Computed values

* CsRb2NpF6 [C2/m]: r2SCAN+U total magnetic moment per atom 0.40 μ_B/atom
* AgBi2F11 [Ibam]: r²SCAN total magnetic moment per atom 0.00 μ_B/atom
* Rb3PuCl6 [P21/c]: r2SCAN+U total magnetic moment per atom 0.50 μ_B/atom
* Sc4TiIn3 [I4/mmm]: r²SCAN total magnetic moment per atom 0.00 μ_B/atom
* HfFeRuSn [F-43m]: r²SCAN total magnetic moment per atom 0.00 μ_B/atom
* KRuBr6 [F-43m]: r2SCAN+rVV10 total magnetic moment per atom 0.00 μ_B/atom
* CoNiSi [Pnma]: r²SCAN total magnetic moment per atom 0.21 μ_B/atom
* FeP4O12 [P21]: r2SCAN+U total magnetic moment per atom 0.00 μ_B/atom
* Cr2Fe5SiB2 [P4/mbm]: r²SCAN total magnetic moment per atom 0.20 μ_B/atom
* KSrNpO4 [I4mm]: r2SCAN+U total magnetic moment per atom 0.00 μ_B/atom
* KCu4MgV3O13 [P21/m]: r²SCAN total magnetic moment per atom 0.00 μ_B/atom
* Pd8Au3 [C2/m]: r²SCAN total magnetic moment per atom 0.17 μ_B/atom